With r²SCAN, we obtain for Y3Co6Sn5 [Immm] a cell volume per atom of 18.6 Å³ per atom.

With r²SCAN, we obtain for orthorhombic KZnScTe$_3$ [Cmcm] a calculated VBM–CBM gap of 1.28 eV.

Calculations on trigonal antimony(III) telluride [P-3m1] (temperature: 600, carriers: holes, doping: 19) with r²SCAN yield a longitudinal elastic wave velocity v$_l$ of 2.5 km/s.

With r²SCAN, we obtain for cubic LuIr$_2$ [Fd-3m] a mean imaginary relative permittivity ε″ due to interband transitions in the 800–2500 nm range of 61.5, an average 700–1350 nm optical absorption per particle volume for a small spherical nanoparticle in water of 3.3 μm² per μm³ and an average 400–700 nm optical absorption per particle volume for a small spherical nanoparticle in water of 11.0 μm² per μm³.

With r2SCAN+rVV10, from the optical spectrum, we obtain for rock salt scandium antimonide [Fm-3m] (wavelength: 633, thickness: 10) a free-carrier plasma frequency ω$_p$ of 2.72 eV.

Calculations on B2 rhodium aluminide [Pm-3m] with r²SCAN yield a ρ$_{ph}$(300 K) along the best-conducting direction (r2SCAN) of 4.22 μΩ cm, a ρ$_{max}$/ρ$_{min}$ over crystal directions in r2SCAN of 1, a resistivity due to phonon scattering at 77 K, calculated with Ziman's formula of 0.48 μΩ cm, a r2SCAN relative temperature coefficient of the electron-phonon resistivity, d(ln ρ)/dT, at 300 K of 0.39 % per K, a r2SCAN Drude scattering time τ at 300 K of 46.9 fs and a Drude plasma frequency calculated with r2SCAN of 4.97 eV.

With HSE06, we obtain for trigonal Ba$_3$SeS$_2$ [P-3m1] a formation energy of -2.30 eV atom⁻¹.

With DD-r2SCANH with spin-orbit coupling, we obtain for orthorhombic strontium hafnium sulfide [Pnma] a DD-r2SCANH minimum direct gap minus fundamental gap of 0.00 eV.

With r2SCAN+rVV10, we obtain for (NO2)AgF4 [P-1] a net magnetization of 0.00 Bohr magnetons per atom.

With r2SCAN, from the optical spectrum, we obtain for orthorhombic LiMgCd [Cmcm] a free-carrier plasma frequency ω$_p$ of 6.66 eV.

With r2SCAN with spin-orbit coupling, we obtain for orthorhombic IrSbSe [Pmn2$_1$] a conduction-band-edge spin splitting calculated with r²SCAN of 120 meV and a valence-band-edge spin splitting calculated with r²SCAN of 10 meV.

With r²SCAN, we obtain for hexagonal LuZnGe [P6$_3$/mmc] a degree of current spin polarization (negative when minority-spin dominated) of 0.0 %, a lowest intraband plasma frequency over all polarization directions of 1.62 eV, a highest Drude plasma frequency along any direction of 3.18 eV, a ρλ product of 42.8 10⁻¹⁶ Ω m², a ρλ along the best axis of 32.8 10⁻¹⁶ Ω m² and a ρλ figure of merit along the least favorable axis of 109.7 10⁻¹⁶ Ω m².

Calculations on tetragonal Cs$_2$RhH$_5$ [P4/mmm] with r2SCAN, averaged at 300 K yield a ⟨m$_h$*⟩ of 8.05 m0.

Calculations on CaPtH6 [F-43m, cubic] with r2SCAN+rVV10 yield a mass density of 4.57 g cm⁻³, a ΔE vs. competing phases of -18 meV per atom and a cohesive energy E$_c$ of 3.26 eV atom⁻¹.

Calculations on tetragonal BaHg$_2$In$_6$ [P4/mmm] with r2SCAN+rVV10 yield a mass density of 8.29 g cm⁻³, a ΔE vs. competing phases of 65 meV per atom, a cohesive energy E$_c$ of 2.41 eV atom⁻¹ and a DOS(E$_F$) of 0.50 per eV per atom.

With HSE06, of the electrons alone, at long wavelengths, we obtain for tellurite (tellurium dioxide) a birefringence Δn of 0.292 and a refraction index of 1.992. Experimentally, it has a size of the birefringence of 0.35 (tellurite, single crystal, at 671 nm) and a refractive index of 2.18 (tellurite, orthorhombic, at 671 nm).

Calculations on ZnBe2N2 [I4/mmm] with r²SCAN yield a ΔE vs. competing phases of 26 meV per atom.

With r²SCAN, we obtain for tetragonal YbCoSi$_3$ [I4mm] a ρ$_{ph}$(300 K) along the best-conducting direction (r2SCAN) of 17.22 μΩ cm, a ρ$_{max}$/ρ$_{min}$ over crystal directions in r2SCAN of 1.04, a resistivity due to phonon scattering at 77 K, calculated with Ziman's formula of 1.99 μΩ cm, a r2SCAN relative temperature coefficient of the electron-phonon resistivity, d(ln ρ)/dT, at 300 K of 0.392 % per K, a r2SCAN Drude scattering time τ at 300 K of 22.3 fs and a Drude plasma frequency calculated with r2SCAN of 3.52 eV.

Calculations on AuCu3-type YPt$_3$ with r²SCAN yield a flat-surface solar absorptance of 44 %, a −ε′/ε″ (633 nm) of 0.00, a R(633 nm) of 50 % and a visible light transmittance of a film 10 nm thick of 12 %.

With r²SCAN, we obtain for monoclinic K$_3$(NO$_2$)$_2$I [C2/m] a net magnetization of 0.00 Bohr magnetons per atom.

With time-dependent LDA, we obtain for Mo11Rh [Immm] a main EELS peak energy (TDDFT) of 24.9 eV.

With HSE06+D3, we obtain for trigonal SrCdSbBr [P-3m1] a calculated VBM–CBM gap of 1.28 eV.

Calculations on PbTiS3 [Pnma] with HSE06 yield a calculated minimum direct band gap of 1.25 eV and a calculated band-gap energy (incl. SOC) of 1.23 eV.

With r2SCAN+U, we obtain for trigonal CdNiF$_6$ [P312] a cell volume per atom of 12.4 Å³ per atom.